We ran r²SCAN on arsenic incorporated on the selenium sublattice in Be1 Cu2 Se4 Si1 (I-42m, no. 121) (1 in 16) and found that its a-axis lattice constant is 5.299 angstrom, its lattice constant c is 11.22 angstrom, its average bond length at the dopant site (4 nearest neighbors) is 2.296 angstrom and its volumetric strain based on volume per atom is -0.097 %.

We ran r²SCAN on Hg substituting for Cd in wurtzite CdSe (P63mc) (1 in 18) and found that its a-axis lattice constant is 4.342 angstrom, its lattice constant c is 7.083 angstrom, its average bond length at the dopant site (4 nearest neighbors) is 2.678 angstrom and its volumetric strain based on volume per atom is 0.153 %.